the reaction N2H4* → 2 NH2* on Ru(0001) precovered with 3.1 Me-amd per nm², 1.59 nm² cell, Me-amd: N,N'-dimethylacetamidinate / harmonic transition-state theory on rev-vdW-DF2 (remark: this method missed its lab check on clean surfaces' barriers; any barrier to entering the layer is left out) / log10 of the reaction probability per collision from the gas (300 °C, if the layer doesn't block it) -2.8